{"compound": "reaction Mo(acac)3(g) + 0.4688 AlH3(N(CH3)3)(g) → Mo(s) + 0.4688 AlH3(g) + 51/16 CH2CCHCCH(g) + 0.4688 HCN(g) + 6 H2O(g)", "system": "acac: acetylacetonate", "method": "ωB97M-V with measured sublimation enthalpies", "remark": "this method missed its lab check", "ΔH_rxn(298 K) [eV]": 13.60}